DFT results

formula	space group	method	volume [Å³ per atom]
C14H13AuCl2N4O2	P-1, no. 2	r2SCAN+rVV10	10.2